Simulation summary

PET-OMat-S (machine-learned potential) predicts that ordered Ta0.5Nb0.5I4 [P422] (remark: doubtful: it relaxed to a cell whose proportions differ from the given one's by over 8%) has an elastic stiffness coefficient c11 of 4.17 GPa, an elastic stiffness coefficient c12 of 0.12 GPa, an elastic stiffness coefficient c13 of 0.04 GPa, an elastic stiffness coefficient c33 of 55.22 GPa and an elastic stiffness coefficient c44 of 2.12 GPa.
SevenNet-l3i5 (machine-learned potential) predicts that Sn2Cu3Rh3 [R-3m] has an elastic stiffness coefficient c11 of 194.2 GPa, an elastic stiffness coefficient c12 of 151.8 GPa, an elastic stiffness coefficient c13 of 95.05 GPa, an elastic stiffness coefficient c33 of 220.4 GPa and an elastic stiffness coefficient c44 of 3.41 GPa.
SevenNet-0 (machine-learned potential) predicts that BiCuSe2 [R3m] has an elastic stiffness coefficient c11 of 44.26 GPa, an elastic stiffness coefficient c12 of 39.18 GPa, an elastic stiffness coefficient c13 of 31.31 GPa, an elastic stiffness coefficient c33 of 60.78 GPa and an elastic stiffness coefficient c44 of -5.71 GPa.
SevenNet-0 (machine-learned potential) gives Co4GeP [P-6m2] an elastic stiffness coefficient c11 of 20.52 GPa, an elastic stiffness coefficient c12 of 458.6 GPa, an elastic stiffness coefficient c13 of 120.4 GPa, an elastic stiffness coefficient c33 of 290.6 GPa and an elastic stiffness coefficient c44 of 1.33 GPa.